At the PBEsol level, GeTaTi [I4/mmm, tetragonal] shows a volume of 16.7 Å³/atom.
At the PBEsol level, IrAg2Zn8 [Immm] shows a volume of 14.6 Å³/atom.
At the PBEsol level, Al2PAs [Pca21] shows a volume of 19.7 Å³/atom.
At the PBEsol level, YBiC3N6 [R3c] shows a volume of 16.8 Å³/atom.
At the SevenNet-0 (machine-learned potential) level, In3Ni [P42/mnm, tetragonal] shows a volume of 21.7 Å³/atom.
At the PET-OMAD-S (machine-learned potential) level, Ag3Ga3Mg [R-3m, rhombohedral] shows a volume of 18.4 Å³/atom.
According to PBEsol, Ca2GaPd6 [C2/m, monoclinic] has a volume of 17.6 Å³/atom.
According to HSE06, ordered Sr0.5Ca1.5Pd2CuGe3 [Cm, monoclinic] has a volume of 20.1 Å³/atom.
According to PBEsol, InGaAlB2Sb5 [Cm] has a volume of 25.0 Å³/atom.
At the r²SCAN level, FeRuScTa [F-43m, cubic] shows a volume of 15.2 Å³/atom.
According to PBEsol, Al2Mo5Rh [P-4m2, tetragonal] has a volume of 14.7 Å³/atom.
At the r²SCAN level, P2YZr [R-3m, rhombohedral] shows a volume of 20.4 Å³/atom.
According to PBEsol, HfZrO4 [Pc] has a volume of 11.1 Å³/atom.
At the SevenNet-0 (machine-learned potential) level, ordered Mg0.5Cd0.5Zr3 [Cmmm, orthorhombic] shows a volume of 22.5 Å³/atom.
At the HSE06+D3 level, ordered Sn0.5Ge0.5Se2 [P21/m, monoclinic] shows a volume of 24.9 Å³/atom.
At the MACE-MPA-0 (machine-learned potential) level, AgAsCu2Se4 [Fmm2, orthorhombic] shows a volume of 23.6 Å³/atom.
According to r²SCAN, K2CdGeSe4 [I-42m] has a volume of 27.8 Å³/atom.
At the GFN1-xTB (tight binding) level, ordered Sn0.5Si0.5C3 [I-4, tetragonal] shows a volume of 8.4 Å³/atom.
According to PBEsol, Ta8Pt [I4/mmm] has a volume of 17.3 Å³/atom.
According to Stillinger-Weber (force field), Cd5S2Se3 [Imm2] has a volume of 26.5 Å³/atom.
At the PBEsol level, Cd2S2TeZn [P3m1, trigonal] shows a volume of 25.7 Å³/atom.
At the PET-OMAD-S (machine-learned potential) level, ordered In0.5Ga1.5Al2N3P [Cm, monoclinic] shows a volume of 13.5 Å³/atom.
According to r2SCAN+D3(BJ), Ag2Se3STa2O14 [Pm] has a volume of 13.7 Å³/atom.
According to PBEsol, As4Co4Fe2MnTa [Pm, monoclinic] has a volume of 12.5 Å³/atom.